First-principles data

| Compound | Symmetry | System | Theory | Remark | Result |
|---|---|---|---|---|---|
| α-Al2O3 | - | complex of Al-site Ca and Al-site Si, in the q = 0 charge state | DFT (r2SCAN) | such values missed their lab check | initial-state O 1s core-level binding-energy shift relative to the perfect crystal, averaged over 3 atoms 1.5 Å from the defect center 0.03 eV; initial-state ΔEB(O 1s) w.r.t. perfect crystal (avg. of 3 atoms at r = 2.8 Å from defect center, lower-valued of 2 site types at this r) -0.84 eV; oxygen 1s initial-state chemical shift in binding energy, referenced to the perfect lattice and averaged over the 3 atoms in the higher-valued of 2 distinct sets lying 2.8 Å from the centre of the defect 0.42 eV; initial-state O 1s core-level binding-energy shift relative to the perfect crystal, averaged over 2 atoms 4.6 Å from the defect center -0.36 eV |
| CuAu-I ordered InGaAs2 | P-4m2 | As on Ga's site, net spin 1 μB at charge +1 and 0 μB at charge 0 | HISS | this method missed its lab check | E(+1/0) - E_VBM 0.75 eV; E_CBM - E(+1/0) 0.20 eV |
| diamond-cubic Ge | Fd-3m | Pt on Ge's site, at the measured lattice, charge +1, spin 1/2, about C3v symmetry, nucleus: Ge with 4 Ge at 2.45 to 2.46 Å, 6.21 Å from the atom with the most spin, mean of 3 alike | PBEsol on HSE06 geometries | sensitive to the k-mesh; the isotropic part lacks core polarization | ⁷³Ge Fermi contact hyperfine interaction -11.8 MHz; ⁷³Ge anisotropic hf coupling A_aniso (A∥ = A_iso + 2A_aniso) -0.83 MHz |
| CTi | Fm-3m | Li in an interstitial position | PBEsol on r2SCAN geometries | not checked against measurements | Li defect formation energy (reference: elemental bulk Li) 3.87 eV |